{"formula": "an O vacancy with added 2 H near the interface of amorphous Al2O3 on amorphous In3GaZn2O8", "case": "0.4 Å into the amorphous In3GaZn2O8 from interface 1", "xc": "r2SCAN", "remark": "one site in one model; a lower structure may be missing; the passivant doesn't stay bonded at the defect; not checked against measurements", "E_b (positive = bound) vs. 2 isolated interstitial H atoms 5.3 Å into a-In3GaZn2O8, E_F at the VBM of a-In3GaZn2O8 [eV]": -1.84, "binding energy relative to 2 separated H interstitials 5.3 Å deep in amorphous In3GaZn2O8 (positive for binding), with the Fermi level at the a-In3GaZn2O8 midgap [eV]": -1.84, "E_bind (>0 if bound) with respect to 2 separate H_i at 5.3 Å inside a-In3GaZn2O8, E_F at the a-In3GaZn2O8 conduction-band minimum [eV]": -1.84}
{"formula": "hydroxylated anatase TiO2(001), with 4.7 terminal OH per nm²", "case": "reaction OH* + EtSH → SEt* + H2O (surface group's replacement), 1.28 nm² cell", "xc": "ωB97M-V//r²SCAN+rVV10", "remark": "not checked against measurements; the barrier may be largely the molecule's release from another site", "activation energy with respect to the adsorbed reactant [eV]": 0.94, "apparent activation energy (TS relative to the separated reactants) [eV]": 0.29, "barrier for the back reaction of the adsorbed products [eV]": 0.31, "overall reaction barrier, maximum energy rise from any state to a subsequent state, including product desorption [eV]": 1.05}